{"formula": "orthorhombic WZn3N4", "sg": "Pmn2_1", "case": "Mn(Zn), site 4b at 0.25 0.33 0.5", "xc": "r²SCAN with HSE06 band edges", "unpaired electron count at charge +3": 2, "unpaired electron count at charge +2": 3, "unpaired electron count at charge +1": 4, "unpaired electron count at charge 0": 5, "unpaired electron count at charge -1": 4}
{"formula": "orthorhombic La3BO3N2", "sg": "Pnma", "case": "C(O), site 4c at 0.4 0.25 0.42", "xc": "r²SCAN with HSE06 band edges", "unpaired electron count at charge +2": 0.00, "unpaired electron count at charge +1": 1, "unpaired electron count at charge 0": 0.00, "unpaired electron count at charge -1": 1, "unpaired electron count at charge -2": 0.00}
{"formula": "tetragonal In2Ba3O6", "sg": "I4/mmm", "case": "N(O), site 8g at 0 0.5 0.08", "xc": "r²SCAN with HSE06 band edges", "unpaired electron count at charge +1": 2, "unpaired electron count at charge 0": 1, "unpaired electron count at charge -1": 0.00}
{"formula": "ScWN3", "sg": "P21/m", "case": "N on W's site", "xc": "r²SCAN with HSE06 band edges", "unpaired electron count at charge +3": 0.00, "unpaired electron count at charge +1": 0.00, "unpaired electron count at charge 0": 1, "unpaired electron count at charge -1": 0.00}
{"formula": "delafossite CuLaO2", "sg": "R-3m", "case": "O(i)", "xc": "r²SCAN with HSE06 band edges", "remark": "further charges may be stable", "unpaired electron count at charge 0": 2, "unpaired electron count at charge -1": 1, "unpaired electron count at charge -2": 0.00}
{"formula": "monoclinic TiMg3BaN4", "sg": "Cm", "case": "Mg(Ti)", "xc": "r²SCAN with HSE06 band edges", "remark": "further charges may be stable", "unpaired electron count at charge -1": 1, "unpaired electron count at charge -2": 0.00}
{"formula": "rhombohedral Ta2Cr2O11", "sg": "R-3m", "case": "V(O), site 18h at 0.16 0.84 0.6", "xc": "r²SCAN+rVV10 with HSE06 band edges", "remark": "further charges may be stable", "unpaired electron count at charge +2": 0.00, "unpaired electron count at charge +1": 1}
{"formula": "monoclinic Ti4Ag2O9", "sg": "C2/m", "case": "O(i)", "xc": "r²SCAN with HSE06 band edges", "remark": "further charges may be stable", "unpaired electron count at charge +1": 1, "unpaired electron count at charge 0": 0.00, "unpaired electron count at charge -2": 0.00}
{"formula": "dolomite-type BaTi(BO3)2", "sg": "R-3", "case": "F on O's site", "xc": "r²SCAN with HSE06 band edges", "remark": "further charges may be stable; The perfect crystal gains by a distortion that a defect or a carrier set off in another calculation, so it is probably unstable at 0 K, and these numbers are for the undistorted form", "unpaired electron count at charge +1": 0.00, "unpaired electron count at charge 0": 1}
{"formula": "Hf2ON2", "sg": "P1", "case": "Al on Hf's site, site 1a at 0.3 0.04 0.75", "xc": "r²SCAN with HSE06 band edges", "remark": "further charges may be stable", "unpaired electron count at charge 0": 1, "unpaired electron count at charge -1": 0.00}
{"formula": "orthorhombic Sr2GeSe4", "sg": "Ama2", "case": "Se(Ge)", "xc": "r²SCAN+rVV10 with HSE06 band edges", "unpaired electron count at charge +2": 0.00, "unpaired electron count at charge +1": 1, "unpaired electron count at charge 0": 0.00, "unpaired electron count at charge -1": 1, "unpaired electron count at charge -2": 0.00}
{"formula": "RbNbO3", "sg": "P4mm", "case": "Nb vacancy", "xc": "r²SCAN with HSE06 band edges", "unpaired electron count at charge +1": 0.00, "unpaired electron count at charge 0": 1, "unpaired electron count at charge -1": 0.00, "unpaired electron count at charge -2": 1, "unpaired electron count at charge -3": 0.00, "unpaired electron count at charge -4": 1}
{"formula": "monoclinic MgSiAsP", "sg": "Cc", "case": "Fe(Mg)", "xc": "r²SCAN with HSE06 band edges", "unpaired electron count at charge +1": 5, "unpaired electron count at charge 0": 4, "unpaired electron count at charge -1": 3}
{"formula": "monoclinic CuYSe2", "sg": "C2/m", "case": "Zr(Y)", "xc": "r²SCAN with HSE06 band edges", "unpaired electron count at charge +1": 0.00, "unpaired electron count at charge 0": 1, "unpaired electron count at charge -1": 2}
{"formula": "tetragonal ordered Hf0.5Ti0.5O2", "sg": "I4_1/a", "case": "Nb(Hf)", "xc": "r²SCAN with HSE06 band edges", "remark": "further charges may be stable", "unpaired electron count at charge +1": 0.00, "unpaired electron count at charge 0": 1}
{"formula": "MgTa2Ir3Sb3", "sg": "Cc", "case": "Sb vacancy, site 4a at 0.24 0.08 0.76", "xc": "r²SCAN with HSE06 band edges", "remark": "further charges may be stable", "unpaired electron count at charge +1": 0.00, "unpaired electron count at charge 0": 1, "unpaired electron count at charge -1": 0.00, "unpaired electron count at charge -2": 1}